Crystal; Symmetry; Case; Method; Remark; Highest optical phonon frequency at Γ [cm⁻¹]
AgCd2AlTe4; I-42m, #121; +1.5% isotropic strain within the (001) plane; PET-OMAD-S (machine-learned potential); without LO-TO splitting; 296
fluorite-type PtAl2; Fm-3m; -1.2% uniaxial strain along [001]; HSE12s; without LO-TO splitting; 309